dissociation of adsorbed CH₃CNHCH into adsorbed CH₃CNHC and H on Ru(101̄5) by harmonic transition-state theory on optB88-vdW//rev-vdW-DF2 (remark: the same calculation in rev-vdW-DF2 missed its lab check on barriers) => base-10 logarithm of the forward reaction rate constant in s⁻¹ at 200 °C 8.9, base-10 logarithm of the forward reaction rate constant in s⁻¹ at 300 °C 9.7, base-10 logarithm of the forward reaction rate constant in s⁻¹ at 400 °C 10.2, log10 of the site-normalized backward rate constant in s⁻¹ at unit coverages, 300 °C 2.6
single gas-phase pair of neutral Rb and Ta atoms, lowest-energy electronic solution found, vs. two non-interacting atoms by scalar-relativistic r²SCAN (remark: not checked against measurements; lacks spin-orbit coupling, which matters here) => V(r = 1.1 Å) 145.1 eV, V(r = 1.2 Å) 95.98 eV, V(r = 1.3 Å) 64.27 eV, V(r = 1.4 Å) 42.99 eV, V(r = 1.5 Å) 28.85 eV, V(r = 1.6 Å) 19.36 eV
clean C54-TiSi₂(001) surface, reaction Hacac → acac* + H* (by O-H scission; Hacac = acetylacetone (enol)), cell footprint 1.57 nm² by r²SCAN+rVV10 (remark: other bonds change too; the slab has a lower form) => Bader partial charge on the reacting O atom in the transition-state structure -1.18 e, Bader partial charge on the reacting H atom in the transition-state structure 0.07 e
F-terminated α-cristobalite SiO₂(101) (4.9 F nm⁻²), etch step (*O)3SiF + Cl(g) → (*O)2SiClF + *O• (Cl• breaking the Si-O back bond, from the Si side), computational cell spanning 1.63 nm² in the surface plane by r²SCAN+rVV10 => change in outward dipole moment per cell from the initial surface to the adsorbed products 0.02 e Å
an isolated pair of neutral Se and Nb atoms, lowest electronic state found, positive if the Nb end is positive by scalar-relativistic r²SCAN => μ(R = 1.3 Å) -1.01 D, μ(R = 1.4 Å) 0.00 D, μ(R = 1.5 Å) 0.81 D, μ(R = 1.6 Å) 1.48 D, μ(R = 1.8 Å) 2.55 D, μ(R = 2 Å) 3.49 D
homoepitaxial Cu adatom on fcc Cu(110), bulk-terminated surface by DFT-r2SCAN (remark: not checked against measurements) => Vineyard frequency prefactor, [1̄10] crossing hop 9.7 THz, imaginary frequency at the top of the migration barrier across [1̄10], given as a positive number 1.6 THz
an extra Ru atom in amorphous HfO2, charge +1, Fermi level at mid-gap, mean over cells' lowest sites by DD-PBE0 on r²SCAN geometries (remark: not checked against measurements; a learned potential made the glass) => solution energy (atomic Ru reference) -3.00 eV
electron-induced heterolysis MgF(NH₂) → MgF⁺ + NH₂⁻ in the gas phase by CCSD(T)//ωB97X-D3(BJ) (remark: not checked against measurements) => minimum energy thermochemically required for the reaction at 0 K 10.64 eV
gaseous Ge(SiMe3)4 by PBE0-D3(BJ) => total dipole moment 0.00 D, energy of the highest occupied molecular orbital -6.60 eV, computed ε_LUMO − ε_HOMO 6.25 eV, E_ZPVE 1174.5 kJ mol⁻¹, entropy at 298 K and standard pressure 816 J/(mol K), strongest IR band position (harmonic) 859 cm^-1
Sc-doped wurtzite Zn₀.₆₇Mg₀.₃₃O with Sc on 4.17% of cation sites and charge-compensating vacancies on 2.08% of cation sites, zero stress, one Zn₂₉Mg₁₆Sc₂O₄₈ special quasirandom structure (SQS), single-domain by r²SCAN+rVV10 (remark: functionals disagree widely) => frozen-ion piezoelectric stress coefficient e33 -0.43 C/m2, e33 (internal-strain contribution) 2.32 C/m2
an isolated pair of neutral Fe and Pt atoms, lowest electronic state found, relative to the separate atoms by scalar-relativistic r²SCAN (remark: not checked against measurements) => V(r = 0.7 Å) 731.9 eV, V(r = 0.8 Å) 413.4 eV, V(r = 0.9 Å) 241.8 eV
wurtzite ZnO (space group No. 186), diffusion of interstitial fluorine, path: the lowest for long-range travel within one plane, charge -1 by DFT-HSE06 (remark: a rival form or path lies close; not checked against measurements) => lowest eigenvalue of the saddle-point elastic dipole tensor relative to the orientation-averaged ground state (positive for lattice expansion) -0.2 eV, ΔP2 (ΔP1 ≤ ΔP2 ≤ ΔP3), principal values of the saddle-point elastic dipole minus the orientation-averaged ground-state dipole, positive = expansive 0.8 eV, maximum eigenvalue of the elastic dipole difference P_saddle − ⟨Pgs⟩, with ⟨ ⟩ the average over orientations (positive = expansive) 4.7 eV
amorphous SiO₂ on an amorphous InGaZnO₄ substrate (structural model 2), O atom (bonded to 1 Si at 1.60 Å and 1 Zn at 1.91 Å with an angle of 124°; 3.2 Å from the defect's centre; 0.1 Å into the amorphous SiO2 from the interface) at an O vacancy with added 2 F (charge 0; 1.5 Å into the amorphous InGaZnO4 from the interface) in a stack by DFT-HSE06 (remark: one small model of the interface; includes a wider rearrangement of the stack) => net charge on O from ground-state IAO population analysis -1.08 e
W cluster with 3 atoms on Al(111), most favorable adsorption geometry found, cluster unreacted with the surface by RPBE (remark: the same calculation in r2SCAN+rVV10 missed its lab check; includes a reaction with the surface) => energy required to detach a single atom from the cluster onto the bare surface as an isolated adatom 2.39 eV
the reaction MoF6* → MoF5* + F* on Mo(110) precovered with 5.3 NH per nm², 1.12 nm² cell by optB88-vdW//rev-vdW-DF2 (remark: the same calculation in rev-vdW-DF2 missed its lab check on clean surfaces' barriers; the layer rearranges into a higher form than its reference, and a lower one may exist; any barrier to entering the layer is left out; DFT didn't follow the whole path; the saddle is mainly another motion than the bond's breaking) => apparent activation energy relative to the gas-phase reactant -2.74 eV
alpha-Al₂O₃ (space group No. 167), cobalt-on-aluminum substitution (Co_Al), isotropic average, defect density 1e20 cm-3, -1 charge state, 3 unpaired spins, electron-phonon scattering not included by HSE06 (partly with r²SCAN force constants) + T-matrix and Boltzmann transport (remark: the same calculation in r2SCAN missed its lab check on dopants that give free carriers; leaves out scattering by the defect's spin or reorientation) => LTC at room temperature with the defect modelled solely by its mass difference ΔM 34.1 W m-1 K-1
H_O defect, a single H in place of O, in a-In₂O₃ by DFT-r2SCAN (remark: a learned potential made the glass; not checked against measurements; only 7 of 21 sites gave a value; leaves out levels buried in the valence band; some of its traps are shallow in r2SCAN, and may ionise in a larger cell) => σ of the occupied KS defect level over sites, charge -1 0.25 eV
aqueous-phase Si–O bond scission by H₃PO₄ + H₃O⁺ in the SiO₂ model cluster SiF₃-OSi(OH)₃, associative mechanism, 3 additional explicit waters, preformed etchant complex at 1 mol/L by LC-ωPBE-D3(BJ)/SMD//B3LYP-D4 (remark: this method missed its lab check) => complexation free energy at 25 °C (reactant complex minus separated reactants) 21.8 kJ mol⁻¹, G(first intermediate, adduct) − G(separated reactants) at 25 °C 16.8 kJ mol⁻¹, Gibbs free energy of the second intermediate (adduct) relative to the separated reactants at 25 °C 39.2 kJ mol⁻¹, ΔG(INT3, adduct) vs. separated reactants at 25 °C 40.1 kJ mol⁻¹, Gibbs free energy change at 25 °C on going from the separated reactants to transition state 4 (breaking of the Si-O bond) 49.2 kJ mol⁻¹, Gibbs free energy of the product complex relative to the separated reactants at 25 °C 22.3 kJ mol⁻¹
Ag1 Cl3 Cs1 (space group No. 139), crystal structure from r2SCAN by r²SCAN + Boltzmann transport with a constant mean free path (remark: this method missed its lab check; without dispersion, so weakly bound layers or chains may lie too far apart; the mean Hall coefficient's sign depends on the scattering that is assumed; the bands' parts of the mean Hall coefficient nearly cancel, so unequal scattering could change even its sign; so anisotropic that a polycrystal's value can lie far from the mean) => ordinary Hall coefficient for B ∥ a and ωcτ ≪ 1 at 295 K (RH < 0 for electrons) 21.3 ×10⁻¹⁰ m³/C, ordinary Hall resistivity per unit field ρH/B at 295 K for weak B along c (negative for electron-like conduction) -52.8 ×10⁻¹⁰ m³/C, low-field ordinary Hall constant at 295 K, averaged over field directions (positive if hole-like) -3.38 ×10⁻¹⁰ m³/C
hydroxylated monoclinic ZrO₂(1̄11) with 4.5 bridging OH nm⁻², reaction O-H* + Mo(NtBu)2(NMe2)2 → O-Mo(NtBu)(NHtBu)(NMe2)2* (Mo(NtBu)2(NMe2)2 = bis(tert-butylimido)bis(dimethylamido)molybdenum), in-plane cell area 1.33 nm², pressure of the gas 10 Pa by transition-state theory on HSE06-D3(BJ)//r²SCAN+rVV10 (remark: r2SCAN+rVV10 missed its lab check on sticking probabilities; includes a rearrangement of the surface; the product can fall back, so it assumes a further step that takes 1 s; the product is barely a minimum) => log10 of the net rate per site in s⁻¹ at 150 °C, ignoring competing reactions -5.0, log10 of the net rate per site in s⁻¹ at 250 °C, ignoring competing reactions -4.2, log10 of the net rate per site in s⁻¹ at 350 °C, ignoring competing reactions -5.5, log10 of the net rate per site in s⁻¹ at 450 °C, ignoring competing reactions -7.6
TiN(111), with a full layer of O in the places of the next N, and H on one O in three, etch step *Ti + *OH + HF(g) → *Ti-F + H2O(g) (HF turning OH into H2O), simulation cell with a 0.93 nm² cross-section parallel to the surface by transition-state theory on RPBE//r²SCAN+rVV10 (remark: not checked against measurements) => log10 of the reaction rate per free site (s⁻¹) from the gas at 1 Torr and 25 °C -25.8, log10 of the reaction rate per free site (s⁻¹) from the gas at 1 Torr and 250 °C -13.5, log10 of the reaction rate per free site (s⁻¹) from the gas at 1 Torr and 600 °C -6.9, log10 of the rate coefficient in s⁻¹ for crossing the activation barrier from the adsorbed state, 25 °C -20.9, log10 of the rate coefficient in s⁻¹ for crossing the activation barrier from the adsorbed state, 250 °C -6.5, log10 of the rate coefficient in s⁻¹ for crossing the activation barrier from the adsorbed state, 600 °C 1.2
H interstitial at the interface of coherently strained Si₀.₅Ge₀.₅ on Si(001), 4.2 Å into Si₀.₅Ge₀.₅ from interface 1, Si coordination 2 (charge +1) and 1 (charge -1) by DFT-r2SCAN (remark: one site in one model; one charge is only metastable; the same calculation in HSE06 missed its lab check) => Et − Ev (0/-1), Si₀.₅Ge₀.₅ -0.07 eV
the first transition state in the aqueous cleavage of the Si-Ge bond of SiH2(OH)-GeH3 (a cluster model of SiGe) by OH⁻, 3 further explicit waters, etchant at 1 mol/L, associative path; at this point: Si-O forms by ωB97M-V/SMD//B3LYP-D4 => Si-Ge WBO (bond to leaving group) 0.94, central Si atomic charge (IAO) 0.92 e, charge of the departing Ge atom in the intrinsic atomic orbital basis 0.17 e, Wiberg bond index (WBI) for the incipient Si–O bond 0.10
the gas-phase ion-pair formation e⁻ + GaCl3(AsH3) → GaCl2(AsH3)⁺ + Cl⁻ + e⁻ by r²SCAN-D4//ωB97X-D3(BJ) (remark: not checked against measurements) => minimum energy thermochemically required for the reaction at 0 K 7.53 eV